Crystal, Space group, Theory, Result
LiBaInF6 (lithium barium indium fluoride), P-31c, DFT-r2SCAN, magnitude of C_Q(Ba) 39.0 MHz; highest-frequency Ba NQR line 19.5 MHz; EFG tensor eigenvalue V_zz for In 1.42 ×10²¹ V/m²; In quadrupolar asymmetry parameter η_Q 0.00; magnitude of C_Q(In) 26.6 MHz; highest-frequency In NQR line 4.43 MHz
Fe2CoCuN (iron cobalt copper nitride), P4/mmm, DFT-r2SCAN, magnitude of C_Q(N) 0.159 MHz; highest-frequency N NQR line 0.119 MHz
CaNiGaSi (calcium nickel gallium silicide), R3m, DFT-r2SCAN, magnitude of C_Q(Ni) 4.22 MHz; highest-frequency Ni NQR line 2.11 MHz; EFG tensor eigenvalue V_zz for Ga 1.04 ×10²¹ V/m²; Ga quadrupolar asymmetry parameter η_Q 0.00; magnitude of C_Q(Ga) 4.29 MHz; highest-frequency Ga NQR line 2.15 MHz
LaNi2GeAs, P4/nmm, DFT-r2SCAN, magnitude of C_Q(Ge) 51.3 MHz; highest-frequency Ge NQR line 8.56 MHz; EFG tensor eigenvalue V_zz for As 3.30 ×10²¹ V/m²; As quadrupolar asymmetry parameter η_Q 0.00; magnitude of C_Q(As) 24.8 MHz; highest-frequency As NQR line 12.4 MHz
intermetallic Gd2Co2Hg, Cmmm, DFT-r2SCAN, magnitude of C_Q(Co) 34.0 MHz; highest-frequency Co NQR line 7.27 MHz
intermetallic Ti2CuSn, P4/mmm, DFT-r2SCAN, magnitude of C_Q(Cu) 26.4 MHz; highest-frequency Cu NQR line 13.2 MHz; EFG tensor eigenvalue V_zz for Sn -12.0 ×10²¹ V/m²; Sn quadrupolar asymmetry parameter η_Q 0.00
NbOBr2Cl, C2, r²SCAN+rVV10, magnitude of C_Q(O) 1.01 MHz; highest-frequency O NQR line 0.290 MHz; EFG tensor eigenvalue V_zz for Cl 7.45 ×10²¹ V/m²; Cl quadrupolar asymmetry parameter η_Q 0.86; magnitude of C_Q(Cl) 14.7 MHz; highest-frequency Cl NQR line 8.23 MHz
intermetallic Zr3NiRh2Zn3, P-62m, DFT-r2SCAN, magnitude of C_Q(Zn) 1.65 MHz; highest-frequency Zn NQR line 0.480 MHz